DFT results

r2SCAN with spin–orbit coupling predicts that holes in GeO2 in Ama2 (remark: The holes are so heavy that they may hop rather than move in bands, which the calculation assumes) has a 600 K Seebeck coefficient when doped to 1e+18 carriers per cubic centimeter of 876 uV/K, a 600 K Seebeck coefficient when doped to 1e+19 carriers per cubic centimeter of 677 uV/K, a 600 K Seebeck coefficient when doped to 1e+20 carriers per cubic centimeter of 479 uV/K and a 600 K Seebeck coefficient when doped to 1e+21 carriers per cubic centimeter of 283 uV/K.